Simulation summary

- orthorhombic Cs2MnTiSe4 in Fddd: r2SCAN+rVV10 net moment 0.00 μB per atom
- monoclinic Sr8Pd2N in C2/m: r2SCAN+rVV10 net moment 0.08 μB per atom
- rhombohedral Cs4EuBr6 in R-3c: r2SCAN+rVV10 net moment 0.64 μB per atom
- tetragonal MoNi12Sb3 in P4/mmm: r²SCAN net moment 0.17 μB per atom
- V5Rh4Ir in P4/mmm: r²SCAN net moment 0.00 μB per atom
- orthorhombic Fe5Cu in Cmmm: r²SCAN net moment 2.24 μB per atom
- monoclinic LiUGeO5 in C2/c: r2SCAN+U net moment 0.00 μB per atom
- Na4U3ZrN8 in R-3m: r²SCAN net moment 0.00 μB per atom